Calculated properties

With GFN1-xTB (tight binding), we obtain for zinc-blende SiGe (F-43m) (+2.25% shear strain between [110] and [001]) a softest optical mode frequency at q = 0 (negative if unstable) of 326.7 cm-1.

With MACE-MPA-0 (machine-learned potential), we obtain for Mg₅S₄Se (#160) a softest optical mode frequency at q = 0 (negative if unstable) of 41.51 cm-1.

With GFN1-xTB (tight binding), we obtain for Ge2SiC (P-6m2) (at 1 GPa) a softest optical mode frequency at q = 0 (negative if unstable) of -200.2 cm-1.

Calculations on PtW₃Si₅ (#44) with SevenNet-0 (machine-learned potential) yield a softest optical mode frequency at q = 0 (negative if unstable) of 67.73 cm-1.

Calculations on AgO (#131) (-0.75% isotropic strain within the (001) plane) with DFT-LDA yield a softest optical mode frequency at q = 0 (negative if unstable) of 118.8 cm-1.

With MACE-MPA-0 (machine-learned potential), we obtain for AlGa₂P₃ (#119) (ε_biax = +1.5% in the (001) plane, all other strains zero) a softest optical mode frequency at q = 0 (negative if unstable) of 92.62 cm-1.

With DFT (PBE), we obtain for an atomically thin sheet of SnSe a softest optical mode frequency at q = 0 (negative if unstable) of 50.75 cm-1.

With MACE-MPA-0 (machine-learned potential), we obtain for Sn₃Pb₄Se₇ (#166) a softest optical mode frequency at q = 0 (negative if unstable) of 23.40 cm-1.

Calculations on PbSi5C6 (P3m1) with PET-OMat-S (machine-learned potential) yield a softest optical mode frequency at q = 0 (negative if unstable) of 67.91 cm-1.

With GFN1-xTB (tight binding), we obtain for SnSi₅ (#44) (-3% isotropic strain within the (001) plane) a softest optical mode frequency at q = 0 (negative if unstable) of 68.04 cm-1.

With RPBE, we obtain for MgCdSe2 (R3m) (on the lattice of MgZnSe2) a softest optical mode frequency at q = 0 (negative if unstable) of 35.33 cm-1.

With PET-OMat-S (machine-learned potential), we obtain for InMn₃Ti₃Sb (#38) a softest optical mode frequency at q = 0 (negative if unstable) of 63.13 cm-1.

Calculations on LiAg2Al (P4/mmm) (+0.5% biaxial strain in the (001) plane) with DFT (PBE) yield a softest optical mode frequency at q = 0 (negative if unstable) of 81.21 cm-1.

With r2SCAN meta-GGA, we obtain for λ-LaBO₃ a softest optical mode frequency at q = 0 (negative if unstable) of 101.7 cm-1.

Calculations on trigonal Te (+3.6% axial strain in the [0001] direction) with PBE+rVV10L yield a softest optical mode frequency at q = 0 (negative if unstable) of 76.50 cm-1.

Calculations on NiPtRu₂ (#156) with PET-OMat-S (machine-learned potential) yield a softest optical mode frequency at q = 0 (negative if unstable) of 71.53 cm-1.

With MACE-MPA-0 (machine-learned potential), we obtain for AuPdGa2 (Fm-3m) a softest optical mode frequency at q = 0 (negative if unstable) of 56.82 cm-1.

Calculations on Al₄P₂AsSb (#25) with PBE+D3 yield a softest optical mode frequency at q = 0 (negative if unstable) of 71.28 cm-1.

With SevenNet-0 (machine-learned potential), we obtain for AlIn₅P₆ (#8) a softest optical mode frequency at q = 0 (negative if unstable) of 61.89 cm-1.

Calculations on La5Pb3Br (P63/mcm) (on the lattice of La5Pb3Cl) with PET-OMat-S (machine-learned potential) yield a softest optical mode frequency at q = 0 (negative if unstable) of 34.11 cm-1.

Calculations on tetra-auricupride (CuAu) with EAM (force field) (remark: doubtful: it relaxed to a cell whose proportions differ from the given one's by over 8%) yield a softest optical mode frequency at q = 0 (negative if unstable) of 138.6 cm-1.

With SevenNet-0 (machine-learned potential), we obtain for NbNH (#31) a softest optical mode frequency at q = 0 (negative if unstable) of 113.5 cm-1.

With r2SCAN meta-GGA, we obtain for Sr2ZrTiO6 (I4/m) (+1% uniaxial strain along [001]) a softest optical mode frequency at q = 0 (negative if unstable) of 38.40 cm-1, an orientationally averaged electronic relative permittivity εr,∞ of 4.848, a directionally averaged long-wavelength refractive index of 2.202 and a refractive index difference ne − no of 0.007.

With PBE+D3(BJ), we obtain for SeS₂ (#5) (+1% isotropic strain within the (010) plane) a softest optical mode frequency at q = 0 (negative if unstable) of 83.70 cm-1 and an orientationally averaged electronic relative permittivity εr,∞ of 9.053.